W3NbSe7Te (P3m1), V_W× (site 2 of 3), 48-atom simulation cell by r²SCAN+rVV10 → density of electronic states g(E) within roughly 0.4 eV on either side of the Fermi level 0.307 states/eV per atom